Computed values

HgS0.738Te0.262 (No. 154), random substitutional alloy by r2SCAN+rVV10 => mixing energy 21.7 meV/atom, interaction parameter 0.225 eV per shared site, density 8.24 g/cm³, volume above Vegard's law 1.6 %
Fe11O12 (P-1), (010) surface, ending in Fe3O4 over Fe4O3 and, on the other side, ending in Fe4O3 over O by r2SCAN+U => mean surface energy 0.81 J/m², mean tensile surface stress averaged over directions 2.5 N/m
BiNbO4 (P-1), interstitial Bi by DFT-HSE06 => transition level above valence band (+3/+1) 2.86 eV, transition level below conduction band (+3/+1) 0.98 eV
BiSn3Se6 (P21/m), (001) surface, ending in Se over Bi by r2SCAN+rVV10 => tensile surface stress averaged over directions 0.1 N/m
Sr3Sb2Te2S4 (No. 166) by r2SCAN+rVV10 => layer electron affinity 4.12 eV, layer thickness between outermost nuclei 17.27 Å, layer strain when freed 0.0 %, layer spacing in the crystal 20.45 Å, shortest contact between layers 4.00 Å
ZnHfN2 (I41/amd), (001) surface, ending in N over ZnHf by DFT-r2SCAN => calculated gap at face 0.94 eV
ScAl(BO3)2 (R-3), (2-1-16) surface, ending in O over B, O, O, O, ScAl and O, from the bulk band edges by DFT-HSE06 => ionization energy 8.33 eV
BiCO3 (R-3m) by r2SCAN+rVV10 => layer electron affinity 2.77 eV, layer thickness between outermost nuclei 3.08 Å, layer strain when freed -0.4 %, layer spacing in the crystal 6.02 Å, shortest contact between layers 3.06 Å
M'-lutetium tantalate (No. 13), Cl_O, at (x, y, z) = (0.25, 0.08, 0.59), Wyckoff 4g by r2SCAN with HSE06 band edges (remark: further charges may be stable) => unpaired electrons (charge +1) 0.00, unpaired electrons (charge 0) 1
Ca2Rh3O8 (No. 12), (110) face, top layer O, then O and Ca, from the bulk band edges by DFT-r2SCAN => ionization energy 5.21 eV
ScAl7N8 (No. 8), H_i, in the growth limit that most favours this defect by r2SCAN with HSE06 band edges => formation energy with Fermi level at valence band top (charge +1) -1.13 eV, formation energy with Fermi level at valence band top (charge -1) 5.58 eV
Ag2HgSiTe2Se2 (C2), (100) surface, ending in Ag over Te by r2SCAN+rVV10 => outer atoms move out from slab middle (Ag) -1.18 Å